DFT results

orthorhombic GdBaO2F (Imma) by HSE06 hybrid DFT -> calculated E_gap 5.07 eV
monoclinic GeNbSe (C2/m) by r²SCAN+rVV10 -> calculated E_gap 0.00 eV